Calculated properties

PBEsol gives Ni2Co3Ru5 in Amm2 (Amm2 ordering, 40% unlike pairs) a volume per atom of 11.9 A^3/atom.

WC predicts that Nb2MoO6 in P-31m has a density of electronic states g(E) within roughly 0.2 eV on either side of the Fermi level of 0.700 states/eV per atom.